Task: estimate the r2SCAN+D3(BJ) result for a (111) slab of Sc6In2O in No. 225 (15.4 Å slab).
Answer: surface energy per unit area 1.54 J m⁻²

Q: What does PET-OMat-S (machine-learned potential) give for Cu2GaAsSe4 in No. 121 (remark: doubtful: the cell is unstable against strain in DFT)?
A: The G_H is 6.05 GPa, the Young's modulus (Voigt–Reuss–Hill average) is 17.55 GPa, the elastic constant C11 is 78.58 GPa, the elastic constant C12 is 53.43 GPa, the elastic constant C13 is 49.28 GPa and the elastic constant C33 is 65.90 GPa.

Q: What does r2SCAN give for the (11-20) surface of CaCuSb in P63/mmc (8.8 Å film)?
A: The surface energy per unit area is 0.92 J m⁻².

Q: What does PBEsol give for the Ti_i^{0} defect in ordered Hf0.5Ti1.5Ga in No. 26 (periodic cell with 24 atoms)?
A: The electronic density of states near the Fermi level (within about 0.4 eV) is 1.092 states/eV per atom.

Q: What does SOGGA give for Y2Au3Ge in No. 25?
A: The calculated energy band gap is 0.00 eV.

Q: What does HSE06 give for MgTi2Sn in No. 123?
A: The electronic density of states near the Fermi level (within about 0.4 eV) is 0.646 states/eV per atom.

Task: estimate the PBEsol result for Li5ZnCu in No. 5.
Answer: V/N 14.9 Å^3/atom

Q: What does BEEF-vdW give for a (100) film of ZrCoPt2 (about 8 Å thick ({110} on the underlying tetragonal axes), with Ir for the outermost Co)?
A: The work function is 4.51 eV.

Task: estimate the PBEsol result for a (110) slab of HgGeSb2 in No. 122 (4.5 Å slab).
Answer: calculated energy band gap 0.43 eV

Task: estimate the HSE06 result for YHf5N6 in No. 12.
Answer: electronic density of states near the Fermi level (within about 0.4 eV) 0.234 states/eV per atom

Task: estimate the PET-OMAD-S (machine-learned potential) result for a neutral Zn-on-Y antisite in Y2Pt3ZnGa4 in P-4m2 (30-atom cell, from the pure elements) (remark: doubtful: it relaxed to a cell whose proportions differ from the given one's by over 8%).
Answer: formation energy E_f 3.09 eV

Task: estimate the HSE06 result for Au3Ag4In2 in No. 12 (remark: doubtful: it includes the strain energy of another functional's geometry).
Answer: formation energy per atom -0.13 eV per atom

Q: What does HSE06 give for Ti2Pd5 in No. 2?
A: The electronic density of states near the Fermi level (within about 0.4 eV) is 0.448 states/eV per atom.

Q: What does rev-vdW-DF2 give for a nanosheet of HfTiS2Se2 in No. 6 (1L)?
A: The EA is 5.60 eV.

Task: estimate the HSE06 result for the (10-11) surface of SrLa2 in P-3m1 (12.4 Å film).
Answer: electronic density of states near the Fermi level (within about 0.2 eV) 1.307 states/eV per atom

Task: estimate the LDA result for the Sr_Hf defect in cotunnite hafnium oxide (1 in every 16 substituted) (remark: doubtful: it includes the strain energy of another functional's geometry).
Answer: ΔE_sub 8.09 eV

Q: What does HSE06 give for the (100) surface of Pt2CuIn in I4/mmm (4.0 Å film) (remark: doubtful: it includes the strain energy of another functional's geometry)?
A: The surface energy per unit area is 1.60 J m⁻².

Task: estimate the r2SCAN+rVV10 result for a sheet of LaFI2.
Answer: IP 6.79 eV

Task: estimate the PBEsol result for Ba2CoVO6 in No. 225.
Answer: transverse wave speed c_T in a polycrystalline solid 3.054 km/s and elastic-constant Debye temperature T_D 439.7 K

Q: What does B1WC give for Ga9TeSe5S3 in No. 143 (two widely spaced dopants) (remark: doubtful: it includes the strain energy of another functional's geometry)?
A: The pair interaction energy E_int (negative values indicate attraction) is -0.024 eV.

Q: What does PBEsol give for a (110) slab of Hf3TiIn in No. 63 (8.1 Å slab)?
A: The surface energy per unit area is 1.91 J m⁻².

Task: estimate the r2SCAN result for a neutral Pt interstitial in YPtAu2 in I-4m2 (36-atom cell, from the pure elements).
Answer: formation energy E_f 1.91 eV

Task: estimate the PBEsol result for Mo5B2P in No. 140.
Answer: formation energy per atom -0.49 eV per atom

Task: estimate the SevenNet-0 (machine-learned potential) result for the P_Se defect (site 3 of 3) in La6GeSe5 in No. 12 (1 in every 15 substituted).
Answer: ΔE_sub 0.54 eV